Simulation summary

indium gallium oxide (amorphous, 3 In per 1 Ga), In atom (with a share of the trapped electrons; neighbours O at 2.17, 2.25, 2.26, 2.28 and 2.42 Å; nearest metal In at 3.11 Å; 3.41 Å from the defect) at interstitial H (charge -1; as a hydroxyl; nearest metals In at 2.5 Å, In at 2.5 Å, In at 2.8 Å, In at 3.0 Å and In at 3.1 Å) by LAK ΔSCF on r2SCAN geometries (remark: not checked against measurements; a learned potential made the glass; it may ionize in a larger cell; metals trap two of the electrons, and in HSE06 such forms are almost never as stable as charge +1; includes a lasting rearrangement of the glass; without the cell's charged background, about 0.2 eV higher per unit of positive charge) -> In 3d BE shift vs. mean In BE of the defect-free film -0.28 eV
single-silanol-terminated (101) surface of α-cristobalite SiO2 with a hydroxyl density of 4.9 nm⁻², etch step (*NH)SiF3 + H2O(g) → *NH2 + SiF3(OH)(g) (H2O breaking the last Si-N back bond), 1.63 nm² cell by rev-vdW-DF2//r2SCAN+rVV10 (remark: not checked against measurements; a better way to the gas may need less) -> desorption energy of the gas-phase product 0.98 eV
a-In–Ga–Zn–O with cation ratio In:Ga:Zn = 1:1:4, O atom (neighbours Zn at 1.94 Å (which has 4 O), Zn at 1.95 Å (4 O), Zn at 2.01 Å (4 O), Zn at 2.02 Å (3 O); 2.6 Å from the defect) at an O vacancy (charge 0; the missing O was bonded to 1 In and 3 Zn; nearest metals Zn at 1.5 Å, Zn at 1.7 Å, In at 1.9 Å, Zn at 2.5 Å and Zn at 3.6 Å), 1 eV broadening, energy scale calibrated to ZnO's measured peak by LAK with a full core hole on r2SCAN geometries (remark: such values missed their lab check; a learned potential made the glass) -> onset energy of the oxygen K-edge NEXAFS spectrum at the 0.25 Mb level 532.38 eV, normalized first moment of the O K-edge XAS spectrum over 528–548 eV 538.48 eV, O K-edge NEXAFS peak energy (sole peak) 535.9 eV
ZrCl3⁻ formation by gas-phase elimination of atomic I from ZrCl3I⁻ by ωB97M-V//ωB97X-D3(BJ) (remark: not checked against measurements; a ground state's spin is unsure) -> dissociation energy D_0 3.70 eV
aqueous cleavage of the Ge-Ge bond of GeH2(GeH3)-GeH3 (a cluster model of germanium) by F⁻ with NH4⁺, 3 further explicit waters, etchant at 1 mol/L, its parts already together, direct path with no adduct by ωB97M-V/SMD//B3LYP-D4 (remark: this method missed its lab check; the change with temperature is unreliable; ωB97M-V's barriers for Ge and SiGe are far above those from measured etch rates) -> ΔG‡(80 °C, largest rise from reactants or any earlier minimum) 163.9 kJ mol⁻¹, log10 of the reaction rate per bond in 1/s from the Eyring equation at 80 °C with the preassociated etchant complex at 1 M -11.4
gas-phase ion-pair formation e⁻ + BMe(OEt) → BMe⁺ + OEt⁻ + e⁻ by PBE0-D3(BJ)//ωB97X-D3(BJ) (remark: not checked against measurements) -> thermodynamic threshold energy at 0 K 11.85 eV
orthorhombic ScRuSi, r2SCAN structure, axes b < a < c by PBEsol + Boltzmann transport with a constant relaxation time (remark: the same calculation in r2SCAN missed its lab check on Hall coefficients for a constant mean free path; so anisotropic that a polycrystal's value can lie far from the mean) -> ordinary Hall coefficient for B ∥ a and ωcτ ≪ 1 at 295 K (RH < 0 for electrons) 1.35 ×10⁻¹⁰ m³/C, ordinary low-field Hall coefficient RH for B ∥ b at 295 K (negative for electrons) 2.02 ×10⁻¹⁰ m³/C, 295 K low-field ordinary Hall coefficient (B along c, electrons negative, holes positive) 4.20 ×10⁻¹⁰ m³/C, orientationally averaged weak-field ordinary Hall coefficient at 295 K 2.52 ×10⁻¹⁰ m³/C
free-standing rutile (P42/mnm) TiO2(100) slab with 6 cation layers, at +2% biaxial strain, bare by r2SCAN+rVV10 (remark: not checked against measurements) -> separation of cation layers 1 and 2 (layer 1 outermost, mean of the two faces) 2.210 Å, separation of cation layers 2 and 3 (layer 1 outermost, mean of the two faces) 2.280 Å, separation of cation layers 3 and 4 (layer 1 outermost, mean of the two faces) 2.224 Å
carbon in Fd-3m, in tension along [211], other stresses relaxed by r²SCAN -> [01-1] lateral strain at a longitudinal tensile strain of 1% -0.1 %, [01-1] lateral strain at a longitudinal tensile strain of 2.5% -0.2 %, [01-1] lateral strain at a longitudinal tensile strain of 5% -0.3 %, [01-1] lateral strain at a longitudinal tensile strain of 7.5% -0.4 %, [01-1] lateral strain at a longitudinal tensile strain of 10% -0.4 %, [01-1] lateral strain at a longitudinal tensile strain of 12.5% -0.5 %
a-In–Ga–Zn–O with cation ratio In:Ga:Zn = 4:2:3, O atom (bonded to 1 In, 1 Ga and 1 Zn at 1.85 to 2.14 Å), defect-free, quenched sample 3 by r2SCAN with semicore states (remark: such values missed their lab check; a learned potential made the glass) -> ¹⁷O C_Q 4.53 MHz
tantalum in Im-3m, random substitution of tantalum by phosphorus, 3.0 per 100 lattice sites, atoms at rest, averaged over directions by PBEsol + Kubo-Greenwood (remark: not checked against measurements) -> electrical resistivity in the T → 0 limit 19.8 μΩ·cm, residual electrical resistivity normalized by defect concentration 6.6 μΩ cm per % of sites
hexafluorobutadiene adsorbed on bare W(110), coverage 0.88 per nm², reacted: split into 3 × F (on W) and C4F3 (on W), 3 C-F bonds opened by vdW-DF2 (remark: the same calculation in r2SCAN+rVV10 missed its lab check; other products may be lower) -> energy of reactive adsorption from the gas phase, negative for exothermic adsorption -7.79 eV
a free-standing (110) film of 10 cation layers cut from zinc blende (F-43m) GaN, indexed on a 4.5 × 4.5 × 4.5 Å cell, bare by r2SCAN+rVV10 (remark: this method missed its lab check) -> cation interlayer relaxation Δd_1,2 vs. bulk (counted from the surface inward, top and bottom averaged) -15.8 %, cation interlayer relaxation Δd_2,3 vs. bulk (counted from the surface inward, top and bottom averaged) 4.0 %, cation interlayer relaxation Δd_3,4 vs. bulk (counted from the surface inward, top and bottom averaged) -1.3 %, cation interlayer relaxation Δd_4,5 vs. bulk (counted from the surface inward, top and bottom averaged) 0.4 %, cation interlayer relaxation Δd_5,6 vs. bulk (counted from the surface inward, top and bottom averaged) -0.3 %
clean monoclinic HfO2(-111) surface, etch step CH2F2(g) → CH2F (on 1 Hf and 1 O) + F (on 1 Hf) (CH2F2 breaking its C-F bond), 1.31 nm² cell by rev-vdW-DF2//r2SCAN+rVV10 (remark: not checked against measurements) -> adsorption energy E_ads prior to reaction, with negative values for exothermic adsorption -0.65 eV, ΔE from the separated reactants to the product -2.00 eV
surface step MoO2(acac)* → MoO2* + acac* on the Mo(321) surface, acac: acetylacetonate by harmonic transition-state theory on optB88-vdW//rev-vdW-DF2 (remark: the same calculation in rev-vdW-DF2 missed its lab check on barriers; a lower path, on which other bonds change too, may exist; a much lower path may exist) -> log10(kf/s⁻¹) at 200 °C -2.8, log10(kf/s⁻¹) at 300 °C 0.3, log10(kf/s⁻¹) at 400 °C 2.4, log10(k_rev/s⁻¹) at 300 °C, per site at unit coverages -7.2
the reaction SiCl3CH3* → CH3* + SiCl3* on Si-terminated ZrSi2(021) (axes c < a < b) by harmonic transition-state theory on RPBE//rev-vdW-DF2 -> log10(k_rev/s⁻¹) at 300 °C, per site at unit coverages -11.1, log10 of the reaction probability per gas-surface collision at 300 °C -25.1